Simulation summary

- In₄As₃P (Pmm2), neutral missing P atom, P-rich: r2SCAN+rVV10 energy of formation with atoms fixed at their unrelaxed positions 2.71 eV
- MoSi2-type Zr₂Pd (I4/mmm), neutral missing Zr atom, Zr-rich: DFT-r2SCAN energy of formation with atoms fixed at their unrelaxed positions 3.20 eV
- LiNbO2 (P63/mmc), neutral Li vacancy, Li-rich: DFT-r2SCAN energy of formation with atoms fixed at their unrelaxed positions 2.56 eV
- wurtz-stannite Cu₂ZnSiS₄, neutral missing Cu atom, Cu-rich: DFT-r2SCAN energy of formation with atoms fixed at their unrelaxed positions 0.68 eV
- Sr₅CaO₆ (C2/m), neutral missing O atom, O-rich chemical potentials, position 8j, (x, y, z) = (0.24, 0.34, 0.75): DFT-r2SCAN energy of formation with atoms fixed at their unrelaxed positions 7.07 eV, change in net magnetisation 0.0 Bohr magnetons
- MgS (F-43m), neutral S vacancy, S-rich: DFT-r2SCAN energy of formation with atoms fixed at their unrelaxed positions 5.06 eV, change in net magnetisation 0.0 Bohr magnetons
- Zr₃Cu₄Si₄ (Immm), neutral missing Zr atom, Zr-rich chemical potentials, position 4j, (x, y, z) = (0.5, 0, 0.37): DFT-r2SCAN energy of formation with atoms fixed at their unrelaxed positions 2.91 eV, change in net magnetisation 0.0 Bohr magnetons
- Sr₆YRh(BO₃)₆ (R3̄), neutral missing B atom, B-rich: DFT-r2SCAN energy of formation with atoms fixed at their unrelaxed positions 10.24 eV, change in net magnetisation 1 Bohr magnetons
- SrPt₄P₆ (C2/c), neutral missing P atom, 8f (0.11, 0.48, 0.69), under phosphorus-rich growth conditions: DFT-r2SCAN energy of formation with atoms fixed at their unrelaxed positions 4.36 eV, change in net magnetisation 1 Bohr magnetons
- Ta₂N (P3̄1m), neutral missing N atom, Wyckoff position 2d (1/3, 2/3, 0.5), N-rich conditions: DFT-r2SCAN energy of formation with atoms fixed at their unrelaxed positions 3.49 eV, change in net magnetisation 0.0 Bohr magnetons
- PrZn₁₁ (I4₁/amd), neutral missing Zn atom, 8d site (0, 0, 0.5), Zn-rich conditions: DFT-r2SCAN energy of formation with atoms fixed at their unrelaxed positions 0.81 eV
- Ba2SrIrO6 (C2/m), neutral Sr vacancy, Sr-rich: DFT-r2SCAN energy of formation with atoms fixed at their unrelaxed positions 8.27 eV
- Sr₃(BO₃)P (P6₃/mmc), neutral missing P atom, P-rich: DFT-r2SCAN energy of formation with atoms fixed at their unrelaxed positions 4.84 eV, change in net magnetisation 1 Bohr magnetons
- B20 FeGe, neutral missing Fe atom, Fe-rich: DFT-r2SCAN energy of formation with atoms fixed at their unrelaxed positions 0.71 eV, change in net magnetisation 2 Bohr magnetons
- La₂₁Mn₈C₁₂Bi₇ (Fm3̄m), neutral missing C atom, C-rich: DFT-r2SCAN energy of formation with atoms fixed at their unrelaxed positions 1.56 eV, change in net magnetisation 0.5 Bohr magnetons
- KLiWO₄·H₂O (Pbca), neutral missing H atom, Wyckoff position 8c at (0.25, 0.64, 0.47), H-rich limit: DFT-r2SCAN energy of formation with atoms fixed at their unrelaxed positions 3.26 eV, change in net magnetisation 1 Bohr magnetons